Calculated properties

## ScMgIn (space group P6$_3$/mmc)
r2SCAN meta-GGA results
E$_{form}$: -0.38 eV per atom

## Ba$_4$ScIr$_3$O$_{12}$ (space group R-3m)
r2SCAN meta-GGA results
E$_{form}$: -2.25 eV per atom

## Fr2BiCuBr6 (space group Fm-3m)
r²SCAN+rVV10 results
E$_{form}$: -1.25 eV per atom

## Ti$_6$Be$_{23}$ (space group Fm-3m)
r2SCAN meta-GGA results
E$_{form}$: -0.22 eV per atom

## Cu$_3$Mo$_2$O$_{10}$ (space group P2$_1$/c)
r2SCAN meta-GGA results
E$_{form}$: -1.36 eV per atom

## Y$_4$AgZn$_3$ (space group P4/mmm)
r2SCAN meta-GGA results
E$_{form}$: -0.37 eV per atom

## BaMnGe (space group P4/nmm)
r2SCAN meta-GGA results
E$_{form}$: -0.54 eV per atom

## Hf$_2$MoCu (space group P4/mmm)
r2SCAN meta-GGA results
E$_{form}$: -0.12 eV per atom

## PtGaGe (space group F-43m)
r2SCAN meta-GGA results
E$_{form}$: -0.49 eV per atom

## Sb$_2$Te$_3$ (space group C2/m)
r²SCAN+rVV10 results
E$_{form}$: -0.13 eV per atom
experiment: Sb2Te3 (R-3m): formation enthalpy -0.1171 eV/atom (273 K, metal solution calorimetry)

## Zr$_3$Ag$_2$ (space group I4/mmm)
r2SCAN meta-GGA results
E$_{form}$: -0.05 eV per atom

## Ni$_5$Si$_3$ (space group P6$_3$/mcm)
r2SCAN meta-GGA results
E$_{form}$: -0.48 eV per atom

## NbO$_2$F (space group Imma)
r2SCAN meta-GGA results
E$_{form}$: -3.02 eV per atom

## La4IrPtI2 (space group P2/m)
r²SCAN+rVV10 results
E$_{form}$: -1.30 eV per atom

## La$_3$RuIn (space group P6$_3$/mmc)
r2SCAN meta-GGA results
E$_{form}$: -0.50 eV per atom

## Sm$_2$Ru$_5$Ga$_9$ (space group I4/mmm)
r2SCAN meta-GGA results
E$_{form}$: -0.56 eV per atom